Computed values

DFT-HSE06 predicts that Hf3NbO8 (Cmmm) (+1% uniaxial strain parallel to [001]) (remark: doubtful: a missing or small moment may come from starting with too little spin, or none) has a mean density of states in a window of roughly ±0.4 eV centred on EF of 0.257 states/eV per atom.
MGGAC predicts that NbNi3 (P63/mmc) has a mean density of states in a window of roughly ±0.2 eV centred on EF of 0.533 states/eV per atom.
DFT-HSE06 predicts that GeCPb6 (Cmm2) (remark: doubtful) has a mean density of states in a window of roughly ±0.2 eV centred on EF of 0.266 states/eV per atom.
DFT-r2SCAN gives NbFe2Al (P4/mmm) a theoretical E_gap of 0.00 eV.
MACE-MPA-0 (machine-learned potential) gives Sc3CoIn2 (P4/mmm) a formation energy per atom of -0.42 eV per atom.
DFT-r2SCAN gives Zr2CoNi (Amm2) (-2% uniaxial strain parallel to [001]) a longest Zr bond length in the first coordination shell of 2.739 Å and an average transverse strain of 0.907 %.
DFT-r2SCAN gives Au2ZnSiSe4 (Pmn21) ([001] axis strained by -3%, remaining dimensions unchanged) a mean NN distance of 2.355 Å, a shortest center-to-vertex distance in the Zn coordination polyhedron of 2.430 Å and a longest Zn bond length in the first coordination shell of 2.867 Å.
DFT-r2SCAN gives 21R-SiC (R3m) (at 6 GPa) a unit cell dimension a of 3.052 Å, a c-axis length of 52.41 Å, a mass density of 3.307 g/cc, a mean NN distance of 1.869 Å, a shortest center-to-vertex distance in the C coordination polyhedron of 1.868 Å and a longest C bond length in the first coordination shell of 1.877 Å. In the lab, SiC (21R, R3m) at ambient pressure shows a = 3.08, c = 52.89 Å. In the lab, SiC (moissanite (hexagonal), P63mc) at ambient pressure shows a density of 3.2 g/cm³.
OFR2 gives MoCo3Si4 (R3) (under biaxial strain of +1% in the (0001) plane) a theoretical E_gap of 0.00 eV.
DFT-r2SCAN gives SnAl2O4 (Cmcm) a hole effective mass mh* harmonically averaged over directions of 0.635 mₑ.
rVV10 gives Mo4Se2TeS5 (Cm) a formation energy per atom of -0.64 eV per atom.
DFT-HSE06 gives Ga2ScAl3N4P2 (Cm) a formation energy per atom of -0.77 eV per atom.
DFT (LDA) gives TiWPt2Al4 (Pmm2) a mean density of states in a window of roughly ±0.2 eV centred on EF of 0.530 states/eV per atom.
DFT-HSE06 gives Zn2PN3 (Cmc21) (under biaxial strain of +1% in the (001) plane) a mean atomic volume of 10.6 Å^3/atom.
TM predicts that Na2MnF6 (P-31m) (ferromagnetic) has a largest atomic spin magnetic moment of 2.685 μ_B.
rev-vdW-DF2 predicts that TaMo3Se7Te (P3m1) has a formation energy per atom of -0.65 eV per atom.
MACE-MPA-0 (machine-learned potential) gives ScTiCoZn (P4mm) a stiffness matrix element C44 of 41.96 GPa, a Hill-averaged Poisson ratio of 0.317, a longitudinal acoustic velocity (polycrystalline average) of 5.164 km/s, a shear sound speed (polycrystalline) of 2.675 km/s and a Debye temperature from elastic wave velocities of 356.6 K.
DFT (LDA) predicts that Cr3Ge (Fm-3m) (-1% biaxial strain in the (111) plane) (remark: doubtful) has a mean atomic volume of 11.3 Å^3/atom.
HSE12 predicts that Lu6O3N2 (C2/m) (under biaxial strain of +0.75% in the (100) plane) has a theoretical E_gap of 0.00 eV.
DFT-r2SCAN gives lithium trisilicate (Pbcm) (-1.6% uniaxial strain parallel to [100]) a strain-induced change in total energy of 0.857 meV per atom and a uniaxial stress (tension positive) of -1.433 GPa.
rVV10 predicts that C4H6N2O2Ge (Pmmn) has a mean atomic volume of 11.1 Å^3/atom.
DFT-r2SCAN predicts that BaAu2AlSn (P4/nmm) (1 GPa) has a dilatation ΔV/V of -1.407 %.
DFT-PBEsol gives La2IrIn8 (P4/mmm) (+1% uniaxial strain parallel to [110]) a mean density of states in a window of roughly ±0.4 eV centred on EF of 0.406 states/eV per atom, a strain-induced change in total energy of 0.717 meV per atom and a uniaxial stress (tension positive) of 0.895 GPa.
GLLB-SC gives selenium monosulfide (P1) (under biaxial strain of +1% in the (001) plane) a theoretical E_gap of 3.03 eV.